{"formula": "trigonal HfSiO4 (hafnium silicate)", "sg": "#164", "xc": "PBEsol", "theoretical direct band gap [eV]": 4.014}
{"formula": "HfSnS4", "sg": "P-3m1", "xc": "LDA", "theoretical direct band gap [eV]": 1.440}
{"formula": "monoclinic ordered Ga0.75Al0.25As", "sg": "#8", "xc": "HSE06@PBE", "theoretical direct band gap [eV]": 1.473, "experimental value": "Ga0.75Al0.25As (alloy, F-43m): band gap = 1.81 eV (film, 300 K, direct, reflectivity)"}
{"formula": "monoclinic Al2GaInN4", "sg": "#8", "case": "biaxial ε∥ = +1.6%, (001) plane", "xc": "PBE", "theoretical direct band gap [eV]": 1.723}
{"formula": "γ-germanium nitride", "sg": "#227", "xc": "HSE06@PBE", "theoretical direct band gap [eV]": 3.132}
{"formula": "trigonal MgS2SeZn2", "sg": "#156", "case": "at 1 gigapascals", "xc": "LAK", "theoretical direct band gap [eV]": 2.725}
{"formula": "trigonal Mo2SSe2Te", "sg": "#156", "xc": "GW (G0W0 from LDA)", "remark": "doubtful", "theoretical direct band gap [eV]": 1.758}
{"formula": "rock salt indium nitride", "sg": "#225", "case": "in the unit cell of ScN", "xc": "optB86b-vdW", "theoretical direct band gap [eV]": 1.927, "experimental value": "unstrained InN (P63mc): band gap = 0.69 eV"}